DFT results

Calculations on YAlN2 in P4/mmm with GGA-PBEsol yield an electron effective mass of 0.10 mₑ.
With GGA-PBEsol, we obtain for ScGa2AlO6 in R3 (cell parameters taken from ScIn2AlO6) an electron effective mass of 0.30 mₑ.
Calculations on Sn2ZrTiO6 in Pmm2 (+2% [001] uniaxial strain) with optB88-vdW (remark: doubtful) yield an electron effective mass of 1.41 mₑ.
With revTPSS, we obtain for KLaSn2O6 in P4/mmm an electron effective mass of 0.21 mₑ.
Calculations on TaNbO5 in P2_1/m (at 8 GPa) with GGA-PBEsol yield an electron effective mass of 0.53 mₑ.
Calculations on WMoSe2Te2 in P-6m2 (+0.75% uniaxial strain along [1-100]) with LAK yield an electron effective mass of 0.46 mₑ.
Calculations on AgLuS2 in R-3m (cell parameters taken from KLuS2) with GGA-PBEsol yield an electron effective mass of 0.18 mₑ.
Calculations on Hf2ZrS6 in R-3 (biaxial ε∥ = +0.75%, (0001) plane) with GGA-PBE yield an electron effective mass of 0.62 mₑ.
Calculations on CsRbCl2 in P4/mmm (biaxial ε∥ = +1%, (001) plane) with GGA-PBE yield an electron effective mass of 0.37 mₑ.
Calculations on Li2TaNbO6 in R3 with LAK (remark: doubtful) yield an electron effective mass of 1.38 mₑ.
Calculations on Hf3TiO8 in Amm2 with SCAN (remark: doubtful) yield an electron effective mass of 2.61 mₑ.
Calculations on WMoTe4 in P-6m2 with LDA yield an electron effective mass of 0.46 mₑ.